Calculated properties

[r²SCAN] Y3AgAu2In3 in P-62m, (0001) surface, ending in Y3Ag over Au2In3: work function φ = 3.26 eV
[r2SCAN with HSE06 band edges] tetragonal LiCa2C3H in P4/mbm, hydrogen monovacancy, at the chemical potential limit most favorable to the defect: energy of defect formation with the Fermi level at the gap centre = 0.20 eV
[r2SCAN+rVV10 on a learned potential's paths] Ba2Sr2Bi2O in I4/mmm, Ba migration by the vacancy mechanism, charge: 2, path: the easiest: migration energy barrier = 1.05 eV
[HSE] rhombohedral Ba2Mg(BO3)2 in R-3m, lanthanum atom occupying a barium lattice site: (+1/0) level relative to the valence band maximum = 5.27 eV, (+1/0) level's depth below the conduction band minimum = 1.34 eV, (0/-1) level relative to the valence band maximum = 5.63 eV, (0/-1) level's depth below the conduction band minimum = 0.97 eV
[r2SCAN+rVV10] triclinic C12H12Br2N2Zn in P-1, (01-1) face, terminated by H (out of CH3), with CH (out of ZnCH2), half a layer of C, N, 2 H (out of 3 H) and CH beneath, from the bulk band edges: ionization potential (IP) = 6.28 eV
[r2SCAN with HSE06 band edges] triclinic Lu5GaS9 in P-1, sulfur monovacancy, 2i site at (0.09, 0.98, 0.81) (remark: further charges may be stable): unpaired-spin count for q = +2 = 0.00, unpaired-spin count for q = +1 = 1, unpaired-spin count for q = 0 = 0.00
[r2SCAN with HSE06 band edges] hexagonal Ba3Te2O9 in P63/mmc, carbon atom occupying an oxygen lattice site, 6h site at (0.86, 0.71, 0.25), under the most favorable growth conditions for the defect: energy of defect formation with the Fermi level at the gap centre = 4.37 eV
[r2SCAN with HSE06 band edges] orthorhombic Li2PdO2 in Immm, chlorine atom occupying an oxygen lattice site, at the chemical potential limit most favorable to the defect (remark: further charges may be stable): energy of defect formation with the Fermi level at the gap centre = 2.81 eV
[r2SCAN+rVV10 with HSE06 band edges] monoclinic C7H6Cl2N4 in P21/c, nitrogen monovacancy, site multiplicity 4, Wyckoff letter e, coordinates 0.23 0.74 0.64: (+1/0) level relative to the valence band maximum = 0.39 eV, (+1/0) level's depth below the conduction band minimum = 3.26 eV, (0/-1) level relative to the valence band maximum = 3.09 eV, (0/-1) level's depth below the conduction band minimum = 0.55 eV
[r2SCAN+rVV10 with HSE06 band edges] 3R-WS2 in R3m, rhenium atom occupying a tungsten lattice site: zero-phonon energy for hole capture at a centre of charge 0 = 1.09 eV, dFC (hole capture, initial charge state 0) = 0.15 eV, ⟨ħω⟩ (h⁺ capture, initial q = 0) = 22 meV, lower bound on the Huang–Rhys factor S for hole capture in charge state 0 = 6.9, classical activation energy for non-radiative capture of a hole by the defect with charge 0 = 1.47 eV, vertical emission energy for radiative hole capture by the 0 state = 0.94 eV
[r2SCAN+rVV10 with HSE06 band edges] cubic Tl3VSe4 in I-43m, thallium antisite on the selenium site, at the chemical potential limit most favorable to the defect: energy of defect formation with the Fermi level at the gap centre = 1.49 eV
[r²SCAN] rhombohedral BiAlO3 in R3c, Al and Bi on each other's sites, charge: 0: energy required to interchange two atoms on nearby lattice sites = 4.55 eV
[r2SCAN with HSE06 band edges] monoclinic BaZn2(AsO4)2 in P21/c, silicon atom occupying an arsenic lattice site, site multiplicity 4, Wyckoff letter e, coordinates 0.06 0.09 0.74 (remark: further charges may be stable): unpaired-spin count for q = 0 = 1, unpaired-spin count for q = -1 = 0.00
[r2SCAN with HSE06 band edges] CaP2O6 in Cc, Na on Ca's site, site 4a at 0 0.05 0 (remark: further charges may be stable): unpaired-spin count for q = 0 = 1, unpaired-spin count for q = -1 = 0.00
[r²SCAN] triclinic TiV15O24 in P1, (011) face, terminated by 4 O, with 4 V, 4 O, 4 V, 4 O, 4 O and TiV3 beneath and, on the other side, terminated by 4 O, with 4 V, 4 O and TiV3 beneath: mean E_surf = 1.41 J m-2, average tensile surface stress (τ11 + τ22)/2 = 0.6 N/m
[r²SCAN] ferroelectric orthorhombic HfO2, titanium-vacancy pair (Ti_Hf–V_Hf) (remark: Ti_Hf–v_Hf(-4) may not be converged; Ti_Hf–v_Hf(-5) may not be converged; Ti_Hf–v_Hf can rearrange into a lower defect): (-4/-5) level relative to the valence band maximum = 4.16 eV